{"compound": "nadorite (ClO2PbSb)", "lab value": "refractive index 2.35 (nadorite, single crystal, at 671 nm, lithium light)", "method": "PBEsol", "mean electronic dielectric constant ε_∞": 5.935, "long-wavelength refractive index n_∞ averaged over polarisation directions": 2.436}
{"compound": "Cd2O8Sn3", "space_group": "C2/m", "system": "at 6 GPa", "method": "r²SCAN+D3(BJ)", "mean electronic dielectric constant ε_∞": 3.938, "long-wavelength refractive index n_∞ averaged over polarisation directions": 1.984}